Task: estimate the DFT (PBE) result for BaFe$_2$PBi in I4mm, no. 107 (remark: doubtful: it includes the strain energy of another functional's geometry).
Answer: formation energy -0.30 eV per atom

Task: estimate the DFT (PBEsol) result for SrPbNb$_2$O$_6$ in P4/mmm, no. 123 (remark: doubtful: it includes the strain energy of another functional's geometry).
Answer: formation energy -2.50 eV per atom

Task: estimate the DFT (PBE) result for ZrGeTe$_4$ in Cmc2$_1$, no. 36.
Answer: formation energy -0.52 eV per atom

Task: estimate the DFT (r2SCAN) result for ordered Hf$_{0.5}$Zr$_{0.5}$NbO$_4$ in C222, no. 21 (remark: doubtful: it includes the strain energy of another functional's geometry).
Answer: formation energy -3.14 eV per atom

Q: What does DFT (LDA) give for MnGe in P213 (remark: doubtful: it includes the strain energy of another functional's geometry)?
A: The formation energy is -0.12 eV per atom.

Q: What does DFT (PBE) give for MoMn$_4$SiC in Cmc2$_1$, no. 36?
A: The formation energy is -0.21 eV per atom.

Q: What does DFT (LDA) give for Mn2AuAl in P4/mmm (remark: doubtful: it includes the strain energy of another functional's geometry)?
A: The formation energy is 0.13 eV per atom.

Q: What does DFT (PBE) give for Ta3Nb3Sb2 in Pmm2?
A: The formation energy is -0.19 eV per atom.